First-principles data

We ran DFT-HSE06 on near-interfacial oxygen vacancy in the Si4O5N2/Si(001) system (0.3 Å into the amorphous Si4O5N2 from interface 1, total charge 0, reaction: Si-Si + H2O → Si-OH + H-Si) (remark: one path at one site in one model; an end point may not be fully relaxed; the path dips below its start; the path dips below its end; not checked against measurements) and found that its reaction energy, ΔE is -0.33 eV.
We ran HISS on oxygen vacancy (V_O) close to the interface between amorphous HfO2 and amorphous InGa3Zn2O8 (0.7 Å into the amorphous InGa3Zn2O8 from interface 1, total charge +2, reaction: H in the O vacancy + H on a nearby anion → the vacancy + H2) (remark: one path at one site in one model; the H2 is bound to the site; the end is hardly a minimum; the reactants have a lower arrangement; not checked against measurements) and found that its reaction energy, ΔE is 1.24 eV.
When a near-interface Si dangling bond with three C back-bonds at Al2O3/4H-SiC(0001) (0.8 Å into the 4H-SiC from interface 1, the Si face, (0001), of 4H-SiC against Al2O3, total charge 0, reaction: Si• + H2O → Si-OH + H) is calculated with HISS (remark: one path at one site in one model; an end point may not be fully relaxed; the path dips below its end; not checked against measurements), the reaction energy, ΔE is -0.48 eV.
When a normally bonded Si-Si pair near the interface between SiO2 and the (001) face of Si0.75Ge0.25 constrained to the Si in-plane lattice parameter (1.6 Å into the Si0.75Ge0.25 from interface 1, total charge 0, reaction: Si-Si + HCl → Si-Cl + H-Si) is calculated with DFT-r2SCAN (remark: one path at one site in one model; not checked against measurements), the reaction energy, ΔE is 0.47 eV.
When non-defect In-O bond near the interface of a-InGaZnO4 covered by a-SiO2 (1.8 Å into the amorphous InGaZnO4 from interface 1, total charge 0, reaction: among the atoms of In-O + HF, a step that breaks In-O, In-O, Zn-O, Zn-F, Zn-O and O-H and forms In-O, In-F, Zn-O, Zn-O and O-H) is calculated with DFT-HSE06 (remark: one path at one site in one model; may include a change elsewhere in the stack; not checked against measurements), the reaction energy, ΔE is -0.14 eV.
When an As dangling-bond defect (two As–Ga back bonds, one As–Al) in the interfacial region of Al2O3 on As-terminated GaAs(001) (1.0 Å into the GaAs from interface 2, the lower As-terminated (001) face of GaAs against Al2O3, total charge 0, reaction: As• + H2O → As-OH + H) is calculated with r²SCAN+rVV10 (remark: one path at one site in one model; the released atom ends up bonded, not free; an end point may not be fully relaxed; the path dips below its start; the reactants have a lower arrangement; the products have a lower arrangement; not checked against measurements), the reaction energy, ΔE is 1.05 eV.
We ran DFT-r2SCAN on threefold-coordinated Si atom bonded to two Si and one O, close to the Al2O3/Si(001) interface (0.6 Å into the Si from interface 1, the upper (001) face of Si against Al2O3, total charge +1, reaction: Si-H + H in a bond of the channel → bare Si + H2) (remark: one path at one site in one model; an end point may not be fully relaxed; the path dips below its end; the same calculation in HSE06 missed its lab check) and found that its reaction energy, ΔE is 0.21 eV.
We ran HISS on an In dangling bond (backed by two P and one O) near the interface of HfO2 on In-terminated InP(001) (0.9 Å into the InP from interface 2, the lower cation-terminated (001) face of InP against HfO2, total charge +1, reaction: In-H + H in a bond of the channel → bare In + H2) (remark: one path at one site in one model; the bonds that change differ from those named; the reactants have a lower arrangement; the products have a lower arrangement; not checked against measurements) and found that its reaction energy, ΔE is -0.79 eV.
When a threefold-coordinated Ga atom with one dangling bond and three N neighbours, near the interface between Si3N4 and the polar faces of GaN (0.6 Å into the GaN from interface 1, the Ga face, (0001), of GaN against Si3N4, total charge 0, reaction: Ga-H → bare Ga + H on a nearby anion) is calculated with HISS (remark: one path at one site in one model; not checked against measurements), the reaction energy, ΔE is 1.50 eV.
We ran DFT-HSE06 on a Si dangling bond backed by two O and one Si near the SiO2/Si(110) interface (1.4 Å into the amorphous SiO2 from interface 1, total charge 0, reaction: Si-H → bare Si + H in a nearby bond) (remark: one path at one site in one model; the bonds that change differ from those named; this method missed its lab check) and found that its reaction energy, ΔE is 2.42 eV.
We ran DFT-HSE06 on an N dangling bond (backed by two Si and one Al) near the interface of Si3N4 on the polar faces of Al0.25Ga0.75N (1.2 Å into the amorphous Si3N4 from interface 1, the metal face, (0001), of Al0.25Ga0.75N against Si3N4, total charge 0, reaction: N• + H2 → N-H + H) (remark: one path at one site in one model; the released atom ends up bonded, not free; an end point may not be fully relaxed; the start is hardly a minimum; the path dips below its end; not checked against measurements) and found that its reaction energy, ΔE is -0.70 eV.
When an N DB with three Ga back bonds near the Al2O3/(0001) GaN interface (1.1 Å into the GaN from interface 2, the N face, (000-1), of GaN against Al2O3, total charge 0, reaction: N• + H2 → N-H + H) is calculated with r²SCAN+rVV10 (remark: one path at one site in one model; the start was held apart, and is no minimum; the released atom ends up bonded, not free; not checked against measurements), the reaction energy, ΔE is -0.77 eV.
We ran RPBE on threefold-coordinated Si atom bonded to two N and one O, close to the Si2N2O/Si(001) interface (3.5 Å into the amorphous Si2N2O from interface 1, total charge 0, reaction: Si• + HCl → Si-Cl + H) (remark: one path at one site in one model; an end point may not be fully relaxed; the path dips below its start; the products have a lower arrangement; not checked against measurements) and found that its reaction energy, ΔE is 0.25 eV.
We ran HISS on oxygen vacancy (V_O) close to the interface between amorphous HfO2 and amorphous InGaZn4O7 (0.9 Å into the amorphous InGaZn4O7 from interface 2, total charge 0, reaction: the O vacancy + H2 → 2 H on its cations) (remark: one path at one site in one model; an end point may not be fully relaxed; not checked against measurements) and found that its reaction energy, ΔE is -0.55 eV.
When a dangling bond on an As atom back-bonded to one As, one Ga and one In, near the interface between Al2O3 and In0.5Ga0.5As(001) terminated by As (1.3 Å into the In0.5Ga0.5As from interface 1, the upper As-terminated (001) face of In0.5Ga0.5As against Al2O3, total charge 0, reaction: As-H + H2O → As-OH + H2) is calculated with DFT-HSE06 (remark: one path at one site in one model; an end point may not be fully relaxed; not checked against measurements), the reaction energy, ΔE is 0.56 eV.
When non-defect In-O bond near the interface of a-In3GaZn2O8 covered by a-Al2O3 (3.3 Å into the amorphous In3GaZn2O8 from interface 2, total charge 0, reaction: among the atoms of In-O + HF, a step that breaks Zn-O and O-H and forms Zn-O, Zn-O and O-H) is calculated with r²SCAN+rVV10 (remark: one path at one site in one model; not checked against measurements), the reaction energy, ΔE is -0.34 eV.
We ran r²SCAN+rVV10 on a regular B-N bond near the interface of h-BN on monolayer MoS2 (1.8 Å into the h-BN from interface 1, total charge 0, reaction: among the atoms of B-N + H2, a step that breaks H-H and forms B-H and N-H) (remark: one path at one site in one model; an end point may not be fully relaxed; may include a change elsewhere in the stack; not checked against measurements) and found that its reaction energy, ΔE is 1.26 eV.
We ran DFT-HSE06 on a Ge dangling bond (O_3≡Ge•) near the nitrided GeO2/Ge(001) interface (5.1 Å into the amorphous GeO2 from interface 1, total charge 0, reaction: Ge• + H2 → Ge-H + H) (remark: one path at one site in one model; the end was held apart, and is no minimum; not checked against measurements) and found that its reaction energy, ΔE is 0.94 eV.
When an O vacancy near the interface of monoclinic HfO2(001) on amorphous SiO2 (2.2 Å into the amorphous SiO2 from interface 1, total charge 0, reaction: Si-Si + H2 → Si-H + H-Si) is calculated with DFT-r2SCAN (remark: one path at one site in one model; an end point may not be fully relaxed; may include a change elsewhere in the stack; the path dips below its end; not checked against measurements), the reaction energy, ΔE is -0.58 eV.
We ran r²SCAN+rVV10 on an O vacancy near the interface of SiO2 on the (0001) and (000-1) faces of 4H-SiC (0.9 Å into the amorphous SiO2 from interface 1, the Si face, (0001), of 4H-SiC against SiO2, total charge 0, reaction: Si-Si + H2O → Si-OH + H-Si) (remark: one path at one site in one model; the bonds that change differ from those named; an end point may not be fully relaxed; not checked against measurements) and found that its reaction energy, ΔE is -0.20 eV.
We ran DFT-r2SCAN on near-interfacial oxygen vacancy in the Al2O3/Ge(001) system (0.4 Å into the amorphous Al2O3 from interface 1, the upper (001) face of Ge against Al2O3, total charge 0, reaction: among the atoms of the O vacancy + H2, a step that breaks Ge-H, Ge-H and Al-O and forms Ge-H, Ge-H, Ge-O, O-Al, Al-O and Al-H) (remark: one path at one site in one model; not checked against measurements) and found that its reaction energy, ΔE is 0.44 eV.
We ran r²SCAN+rVV10 on non-defect Al-O bond near the interface of a-InGaZnO4 covered by a-Al2O3 (0.3 Å into the amorphous InGaZnO4 from interface 1, total charge 0, reaction: among the atoms of Al-O + H2, a step that breaks In-O, Zn-O, Zn-O and H-H and forms Zn-O, Zn-H, Zn-O and O-H) (remark: one path at one site in one model; not checked against measurements) and found that its reaction energy, ΔE is 0.86 eV.
When three-coordinated Si bonded to one Ge, one O and one Si near the interface of HfO2/SiO2 on Si0.75Ge0.25(001) biaxially strained to Si (0.6 Å into the Si0.75Ge0.25 from interface 1, the upper (001) face of Si0.75Ge0.25 against SiO2, total charge 0, reaction: Si• + H2S → Si-SH + H) is calculated with RPBE (remark: one path at one site in one model; the released atom ends up bonded, not free; not checked against measurements), the reaction energy, ΔE is -0.11 eV.
When a regular Al-O bond near the interface of amorphous Al2O3 on amorphous InGaZn4O7 (1.3 Å into the amorphous Al2O3 from interface 2, total charge 0, reaction: among the atoms of Al-O + HF, a step that breaks Ga-O, In-O, Zn-F, Zn-O, O-Al, O-H, Al-O and Al-O and forms In-O, Zn-O, O-Al, O-H, O-Al, Al-O, Al-F and Al-F) is calculated with HISS (remark: one path at one site in one model; not checked against measurements), the reaction energy, ΔE is 0.57 eV.